| Compound | Space group | Case | Method | Remark | Result |
|---|---|---|---|---|---|
| C15 CaNi2 | - | - | r2SCAN | the magnetic order is undecided | largest atomic moment 0.25 μB; magnetisation 0.10 T; size of the spin polarisation at Fermi level 15 %; lead of parallel spins over the best other order 3 meV per magnetic atom |
| CdSb4O9 | P2/c, No. 13 | temperature: 300 | Boltzmann equation in PET-MAD, on a structure that the potential relaxed and DFT didn't | - | share of the lattice thermal conductivity that is tunnelling between modes at 300 K by the Boltzmann equation in a learned potential 13.63 %; share of the heat-carrying phonons' scattering that is by four-phonon collisions at 300 K by the Boltzmann equation in a learned potential 4.9 %; free path beyond which half of the heat is carried at 300 K by the Boltzmann equation in a learned potential 34.8 nm; lattice thermal conductivity along a at 300 K by the Boltzmann equation in a learned potential 2.11 W/(m K); lattice thermal conductivity along b at 300 K by the Boltzmann equation in a learned potential 2.71 W/(m K); lattice thermal conductivity along c at 300 K by the Boltzmann equation in a learned potential 3.11 W/(m K) |
| K3Bi2(BO3)3 | P21/c, No. 14 | - | r2SCANh | - | volume 15.7 Å³ per atom |
| CaNi4O6 (calcium nickel oxide) | Cmcm, No. 63 | - | r2SCAN+rVV10 | - | bulk modulus 188 GPa |